DFT results

crystal & space group & system & functional & remark & formation energy E_f [eV] \\
\hline
Mg14SnSb & Amm2 & neutral Sb-on-Mg antisite (site 5 of 7), 32-atom cell, μ_i = μ_i(pure element) & PBEsol & doubtful & -0.33 \\
GeSb2Se2Te2 & R3m & neutral Se-on-Sb antisite (next to 3 Sb and 3 Se), 28-atom cell, μ_i = μ_i(pure element) & LDA & doubtful: it includes the strain energy of another functional's geometry & 0.30 \\
Sn2CGe & P-4m2 & neutral Sn self-interstitial, 32-atom cell, μ_i = μ_i(pure element) & r²SCAN & - & 2.69 \\
TaMo3S8 & Pmm2 & neutral O at an interstitial site, 24-atom cell, μ_i = μ_i(pure element) & PBE+D3(BJ) & - & 0.05 \\
Nb2Mo4IrPt & Pm & neutral Nb vacancy (site 1 of 2), 32-atom cell, from the pure elements & SevenNet-l3i5 (machine-learned potential) & - & 2.76 \\
LaIrGe3 & I4mm & neutral vacant La site, 25-atom cell, μ_i = μ_i(pure element) & PBE & - & 4.02 \\
VMn & Pm-3m & neutral V-on-Mn antisite, 32-atom cell, Mn-rich & SCAN & doubtful: it includes the strain energy of another functional's geometry & 1.23 \\
NbW2 & I4/mmm & neutral vacant W site, 27-atom cell, W-rich growth conditions & TPSS & doubtful: it includes the strain energy of another functional's geometry & 4.35 \\
YCo3B2 & P6/mmm & neutral Co-on-B antisite, 36-atom cell, μ_i = μ_i(pure element) & AM05 & doubtful: it includes the strain energy of another functional's geometry & 2.19 \\
Pt3PdSi4 & Pm & neutral Pd-on-Si antisite (site 3 of 4), 32-atom cell, μ_i = μ_i(pure element) & PBEsol & doubtful & 0.27 \\
V2HfSi & Fm-3m & neutral Hf-on-vanadium antisite, 32-atom cell, μ_i = μ_i(pure element) & PBEsol & doubtful & 0.89 \\
Cd3ZnS4 & P3m1 & neutral vacant Cd site (site 3 of 3), -2.4% biaxial strain in the (0001) plane of the ordered structure, 32-atom supercell, referenced to the pure elements & RPBE & doubtful: it includes the strain energy of another functional's geometry & 2.40 \\
graphite (C) & P63/mmc & neutral F interstitial, 36-atom cell, from the pure elements & LDA & doubtful: it includes the strain energy of another functional's geometry & -0.10 \\
2H-CuAlO2 & P63/mmc & neutral Al-on-Cu antisite, 32-atom cell, μ_i = μ_i(pure element) & PBE & - & -0.39 \\
WMoSe2Te2 & P-6m2 & neutral vacant Se site, 24-atom cell, μ_i = μ_i(pure element) & PBEsol & doubtful: it includes the strain energy of another functional's geometry & 3.49 \\
Nb2AlC MAX phase & P63/mmc & neutral Nb vacancy, 32-atom cell, from the pure elements & PBEsol & doubtful: it includes the strain energy of another functional's geometry & 4.27 \\
AlB2-type MgB2 & - & neutral O at an interstitial site, 24-atom cell, B-rich growth conditions & MACE-MPA-0 (machine-learned potential) & - & -2.39 \\
stannite-type Cu2CoSnS4 & - & neutral vacant Sn site, 32-atom cell, μ_i = μ_i(pure element) & r²SCAN & doubtful: it includes the strain energy of another functional's geometry & 2.88 \\
WMoS2Te2 & P-6m2 & neutral S vacancy, 24-atom cell, from the pure elements & MACE-MPA-0 (machine-learned potential) & doubtful: it includes the strain energy of another functional's geometry & 2.81 \\
La2Y2Lu2O9 & P3m1 & neutral Lu-on-La antisite (site 2 of 2), 45-atom cell, from the pure elements & PBEsol & doubtful: it includes the strain energy of another functional's geometry & -0.26 \\
ScInN2 & P3m1 & neutral N vacancy (site 4 of 6), 36-atom cell, from the pure elements & vdW-DF & doubtful: it includes the strain energy of another functional's geometry & 4.71 \\
Sc2YInO6 & R3 & neutral In self-interstitial, 40-atom cell, μ_i = μ_i(pure element) & PBEsol & - & 6.16 \\
SiGe & P1 & neutral Ge-on-Si antisite (site 6 of 6), 48-atom cell, Ge-rich growth conditions & PBE & - & 0.06 \\
Zn6SSe5 & P3m1 & neutral vacant Se site (site 5 of 5), 36-atom cell, μ_i = μ_i(pure element) & r2SCAN+SOC & doubtful: it includes the strain energy of another functional's geometry & 3.75 \\